Calculated properties

r2SCAN gives Ca2IrPt3Ga4 (P-4m2) a mean atoms-in-molecules (AIM) charge on Ca of 1.47 e, a mean atoms-in-molecules (AIM) charge on Ir of -0.96 e, a mean atoms-in-molecules (AIM) charge on Pt of -1.34 e and a mean atoms-in-molecules (AIM) charge on Ga of 0.51 e. r2SCAN predicts that Au2SbAs (R-3m) has an average volume per atom of 21.2 Å³ per atom. r2SCAN gives Y10Si3Se7 (No. 12) an average Bader volume of Y of 16.1 Å3, an average Bader volume of Si of 34.5 Å3 and an average Bader volume of Se of 32.0 Å3. r2SCAN predicts that the Ti-Mn-Pt compound TiMn2Pt3 (No. 65) has a Fermi-level DOS including spin-orbit effects of 0.47 per eV per atom and a cohesive energy including spin-orbit coupling of 5.23 eV atom⁻¹. HSE06 gives sodium cerium nickel fluoride (Na2CeNiF8) (No. 2) a max. abs. magnetic moment per Ni atom (within atomic spheres) of 1.75 Bohr magnetons. r2SCAN predicts that the Y-Co-Cu compound YCo2Cu (No. 160) has a distance between nearest cobalt atoms of 2.30 Å, a nearest-neighbour Co–Cu distance of 2.42 Å and a nearest-neighbour Y–Co distance of 2.83 Å. r2SCAN predicts that the Sc-Zn-Ga compound Sc2ZnGa2 (No. 12) has an elastic stiffness constant C11 of 158 GPa, an elastic stiffness constant C12 of 59.5 GPa, an elastic stiffness constant C13 of 45.3 GPa, an elastic stiffness constant C22 of 160 GPa, an elastic stiffness constant C23 of 56.9 GPa and an elastic stiffness constant C33 of 160 GPa. r2SCAN predicts that RhIn5 (I4/mcm) has a nearest-neighbour Rh–In distance of 2.69 Å.